{"compound": "fluorinated MgO(111), with 13.1 bridging F per nm²", "system": "recoil ejection of Mg from the surface, kick along the outward normal to the Mg atom, which has 3 Mg-O and 3 Mg-F bonds to the surface and lies 0.96 Å below the highest atom, 0.91 nm² cell at 0 K, one trajectory after a recoil of 16.58 eV", "method": "r2SCAN molecular dynamics", "local magnetic moment in the atomic spheres of the Mg at 4.75 fs [Bohr magnetons]": 0.00, "local magnetic moment in the atomic spheres of the Mg at 9.74 fs [Bohr magnetons]": 0.00, "local magnetic moment in the atomic spheres of the Mg at 14.03 fs [Bohr magnetons]": 0.00, "local magnetic moment in the atomic spheres of the Mg at 19.34 fs [Bohr magnetons]": 0.00, "local magnetic moment in the atomic spheres of the Mg at 24.07 fs [Bohr magnetons]": 0.00, "local magnetic moment in the atomic spheres of the Mg at 30.46 fs [Bohr magnetons]": 0.00}